Within mBEEF, Ra2ZnF6 (space group P-3m1) (remark: doubtful) is found to have a hole conductivity effective mass (directional harmonic mean) of 3.782 m₀.
Within mBEEF, Nb2Ni (space group Fmmm) is found to have a D(E) averaged from about 0.2 eV below to about 0.2 eV above E_F of 0.784 states/eV per atom and an average Fermi velocity of 4.758 10⁵ m/s.
WRu2In (space group P4/mmm) was studied in vdW-DF3-opt1, where its cell volume per atom equals 15.6 Å³/atom.
Within HSE06 hybrid DFT, Ga6P2As3Sb (space group P3m1) (on the lattice of Al6P2As3Sb) is found to have a computed band gap of 0.31 eV.